crystal  space group  case  theory  remark  result
dissociative electron ionisation of an isolated GaCl(OH₂) molecule into Ga(OH₂)⁺, atomic chlorine and 2 outgoing electrons  -  -  B2GP-PLYP-D3(BJ)//ωB97X-D3(BJ)  not checked against measurements  thermochemical onset at 0 K 9.92 eV
mono-F-terminated Si(100)-(2×1) (one F bonded to each dimer atom)  -  etch step (*O)2(*SiF)SiF + F(g) → (*O)(*SiF)SiF2 + *O• (F• breaking the Si-O back bond, from the Si side; O inserted in two of its back bonds), cell area 1.18 nm²  HSE06-D3(BJ)//r2SCAN+rVV10 with a ωB97M-V cluster correction  not checked against measurements; other bonds change too  reaction energy referenced to the separated reactants -4.31 eV
hydroxylated α-cristobalite SiO₂(101) (4.9 OH/nm², single silanols)  -  etch step (*CH2)2(*O)SiF + HCl(g) → (*CH2)2SiClF + *OH (HCl breaking the Si-O back bond; CH2 in place of two of the site's O neighbours), in-plane cell area of 1.63 nm²  r2SCAN+rVV10  -  E_HOMO − E_vac of the slab before reaction -7.67 eV; E_LUMO − E_vac of the slab before reaction -1.38 eV; outward dipole moment of the cell with the products adsorbed, relative to the unreacted surface -0.17 e Å
PtAl  P2₁3  aluminum interstitial (Alᵢ)  PBEsol + transition-state theory with r2SCAN vibrations  the same calculation in r2SCAN missed its lab check on diffusion in compounds; its lowest form is Al on Pt's site plus Pt interstitial  log₁₀ of the defect's own diffusivity (cm²/s, not multiplied by defect concentration) at 300 °C -6.5
CHNCH adsorbed on Ir(111)  -  -  rev-vdW-DF2  -  net charge of the adsorbed species by Bader analysis -0.26 e; ΔΦ_ads at an area of 1.03 nm² per adsorbate -0.09 eV; maximum harmonic vibrational wavenumber of the adsorbate 3019 1/cm
H-covered Ru(0001) (θ = 1 ML, fcc sites)  -  N atom (in C6H19N2Si, which has no bond to the surface; bonded to 2 C and Si) of reacted SiMe2(NMe2)2 (turned into C6H19N2Si (with H from the slab, with no bond to the surface)), surface coverage 0.99 nm⁻²  r2SCAN on r2SCAN+rVV10 geometries  other products may be lower; the hole is probably overscreened in this small cell; a charge-transfer final state, so the main line may lie higher  atoms-in-molecules (AIM) charge on N with the core vacancy present and its charge counted -1.35 e; screening electrons gained by the adsorbate with the core hole (Bader count, which overstates charge transfer) 0.49
Cu adatom on Zr(0001)  -  -  PBEsol  the same calculation in r2SCAN+rVV10 missed its lab check on barriers  adatom migration barrier for hopping in the most favourable direction 0.049 eV
AlFI₂ adsorbed on the Al/Ni-terminated NiAl(110) surface  -  -  rev-vdW-DF2  this method missed its lab check on binding energies; a bond is so stretched that an adsorbate may be little more than its pieces; some starts fell apart, so it may be short-lived  Gibbs free energy change on adsorption (harmonic) at 200 °C and 10 Pa -0.80 eV; Gibbs free energy change on adsorption (harmonic) at 300 °C and 10 Pa -0.53 eV; Gibbs free energy change on adsorption (harmonic) at 400 °C and 10 Pa -0.26 eV
non-crystalline InGaZnO₄  -  In atom (bonded to 6 O at 2.12 to 2.59 Å), pristine structure from quench run 7  LAK on r2SCAN geometries  such values missed their lab check, which had only other elements; a learned potential made the glass  ¹¹⁵In nuclear quadrupole coupling constant (C_Q) -183 MHz
one Co atom on free-standing monolayer 1H-MoSe2 with O in place of one Se of the upper face  -  -  r2SCAN+rVV10  this method missed its lab check  binding energy at the most stable site, relative to the free atom (positive = bound) 2.04 eV; transition-state energy relative to the isolated atom, for passage through the sheet -0.52 eV; energy at the most stable site relative to bulk Co 2.85 eV; transition-state energy of through-layer migration, bulk cobalt as reference 4.37 eV; lowest-energy-site energy with respect to an adatom on the pristine monolayer -0.04 eV; energy relative to an adatom on the pristine sheet at the transition state for passing through 1.48 eV
beta-Si3N4  P63/m  Sb on N's site, charge -3, spin 1/2, on the N site with 3 Si at a mean 1.74 Å, about C1 symmetry, nucleus: Si with 3 N at 1.78 to 1.84 Å and 1 Sb at 2.49 Å, 2.49 Å from the atom with the most spin  PBEsol on HSE06 geometries  this charge is never the stable one  spin density integrated over the atom's Voronoi cell 0.143 electrons
the transition state in the aqueous oxidation of the Ge-H bond of GeH(GeH3)2-H (a cluster model of germanium) by H2O2  -  3 further explicit waters, etchant at 1 mol/L, one-step oxidation; at this point: Ge-O forms, H-O forms, Ge-H breaks, O-O breaks and 4 H transfers  ωB97M-V/SMD//B3LYP-D4  probably too high, as this functional overestimates saddles with a long O-O bond  Ge-H Wiberg bond order (bond to the leaving group) 0.61; IAO charge on the central Ge atom 0.20 e; leaving H atom charge (IAO) 0.05 e; Wiberg index for the partially formed Ge-O bond 0.12